K₂PBr₅ (space group I4mm) by mBEEF -> electron effective mass 0.62 m_e